## stannite Cu2HgGeS4 (I-42m), -2% biaxial strain in the (110) plane
hybrid DFT (HSE06) results
length of lattice vector a: 5.507 Å
lattice parameter c: 10.39 Å
crystallographic density D_x: 5.574 g/cm^3
average distance from each atom to its closest neighbor: 2.286 Å
shortest center-to-vertex distance in the Hg coordination polyhedron: 2.536 Å
maximum first-shell bond length around mercury: 2.557 Å
measured: unstrained Cu2HgGeS4 (stannite, I-42m): a = 5.49, c = 10.55 Å (300 K); unstrained Cu2HgGeS4 (tetragonal, low-temperature modification, I-42m): density 5.5339 g/cm³ (X-ray density)

## Cu2CdSiTe4 (Aem2)
DFT (r2SCAN) results
remark: doubtful
direction-averaged hole mass m_h (harmonic mean): 0.203 m₀

## Al8Ag2Ni2W3Ru (Fmmm), keeping the RuW3Ni2Cu2Al8 lattice
DFT (r2SCAN) results
average distance from each atom to its closest neighbor: 2.513 Å
average of the 14 shortest interatomic distances from the Ag site: 2.806 Å

## NiZr3O (Cmcm), (001) in-plane biaxial strain of -3%
DFT (PBEsol) results
DOS near E_F (about ±0.2 eV): 0.622 states/eV per atom
E_strain: 29.93 meV/atom
avg. in-plane stress (+ = tension): -10.47 GPa